Computed values

gas-phase reaction TaMe5 + H2O → TaMe4(OH) + CH4
functional: transition-state theory on r2SCAN-D4//PBE0-D3(BJ)
remark: not checked against measurements; the barrier from the reactants' complex may be much higher
log10 of the rate per molecule in s⁻¹ under 100 Pa of the co-reactant (200 °C): 1.5
log10 of the rate per molecule in s⁻¹ under 100 Pa of the co-reactant (300 °C): 1.6
log10 of the rate per molecule in s⁻¹ under 100 Pa of the co-reactant (400 °C): 1.6